LDA gives PdSeS (space group P3m1) (remark: doubtful: it includes the strain energy of another functional's geometry) an energy of mixing from PdSe2 and PdS2 in the P-3m1 structure of 1.976 meV/atom.